Simulation summary

According to DFT-PBE, Ge3Ti5 in #193 has a density of states within about 0.4 eV of the Fermi level of 0.722 states/eV per atom.
At the HSE06@PBE level, iodine(III) fluoride in #36 ([001]–[010] shear strain: +1.5%) shows a theoretical smallest direct gap of 3.303 eV.
According to rev-vdW-DF2, PbSSeZn in #156 (+3% axial strain in the [0001] direction) has a volume of 25.1 Å³ per atom.
At the revPBE level, CoZnO2 in Cm shows a largest spin moment on one atom of 2.271 μB.